Simulation summary

We ran r²SCAN+rVV10 on one H2O molecule in Si$_4$O$_5$N$_2$ (amorphous) (lowest-energy interstitial site of one cell, centre 2.82 Å from the nearest pristine host atom, shortest contact with the host H···O 2.04 Å, static configuration) (remark: a learned potential made the glass; for the intact gas, which may also react with the glass) and found that its Bader charge of the molecule is -0.01 e, its longest bond length in the molecule is 0.972 Å, its largest displacement of an atom of the glass is 0.06 Å and its strain energy of the glass is 0.03 eV.
We ran r²SCAN+rVV10 on one HCl molecule in Si$_{32}$P$_4$O$_{74}$ model of phosphosilicate glass with one phosphorus atom per eight silicon atoms (lowest-energy interstitial site of one cell, centre 3.03 Å from the nearest pristine host atom, shortest contact with the host H···O 1.78 Å, static configuration) (remark: the glass is a bond-switching model; for the intact gas, which may also react with the glass) and found that its Bader charge of the molecule is -0.01 e, its bond length in the molecule is 1.307 Å, its largest displacement of an atom of the glass is 0.08 Å and its strain energy of the glass is 0.06 eV.